RPBE run on aluminum substituting for silicon at the Σ3 (112)[1-10] symmetric tilt grain boundary in fluorite CoSi2, solute concentration at the boundary of 1 atom/1.04 nm² (remark: not checked against measurements) finished: impurity segregation energy at the most favourable site with respect to a substitutional lattice site in bulk CoSi2 (negative = exothermic) = -0.47 eV